First-principles data

The reaction Te(C2H5)2(g) → TeC2H5* + C2H5* (dissociative adsorption; TeC2H5 goes to the In atom and C2H5 to the As atom) at two bonded surface atoms (bare In and bare As) on InAs(110) clean surface (in-plane supercell area 1.57 nm²) was studied in r²SCAN+rVV10, where its r(Te-In), bond formed, in the product geometry equals 2.76 Å and its r(C-As), bond formed, in the product geometry equals 1.99 Å.